Calculated properties

formula  space group  theory  result
Ti6IrSn  Pm-3  r²SCAN  Ti–Ti nearest-neighbor distance 2.42 angstrom; minimum Ti–Ir interatomic distance 2.82 angstrom; minimum Ti–Sn interatomic distance 2.89 angstrom
C10H32CoN6O16S2  P-1, #2  r2SCAN+U+rVV10  minimum H–O interatomic distance 0.98 angstrom; minimum N–H interatomic distance 1.02 angstrom; minimum H–C interatomic distance 1.08 angstrom; minimum N–C interatomic distance 1.32 angstrom; minimum O–S interatomic distance 1.48 angstrom; minimum Co–O interatomic distance 2.07 angstrom
lithium gold lead germanide Li4Au2PbGe  P-4m2, #115  r²SCAN  minimum Au–Ge interatomic distance 2.65 angstrom; minimum Li–Au interatomic distance 2.65 angstrom; Li–Li nearest-neighbor distance 2.66 angstrom; minimum Li–Pb interatomic distance 2.91 angstrom
Mg8In3Bi2  Cmmm  r²SCAN  minimum Mg–In interatomic distance 2.94 angstrom; minimum Mg–Bi interatomic distance 3.01 angstrom
cesium niobium bromide Cs3NbBr7  Cm, #8  r2SCAN+rVV10  minimum Nb–Br interatomic distance 2.56 angstrom; minimum Cs–Br interatomic distance 3.53 angstrom
PdPtCu4 intermetallic  Cmcm, #63  r²SCAN  minimum Pt–Cu interatomic distance 2.55 angstrom; minimum Pd–Cu interatomic distance 2.56 angstrom; Cu–Cu nearest-neighbor distance 2.57 angstrom
Ti2PdSi2  C2/m  r²SCAN  Si–Si nearest-neighbor distance 2.28 angstrom; minimum Pd–Si interatomic distance 2.34 angstrom; minimum Ti–Si interatomic distance 2.59 angstrom
scandium manganese iridium germanide Sc3Mn2IrGe3  Amm2, #38  r²SCAN  minimum Mn–Ge interatomic distance 2.55 angstrom; minimum Ir–Ge interatomic distance 2.57 angstrom; minimum Sc–Ge interatomic distance 2.77 angstrom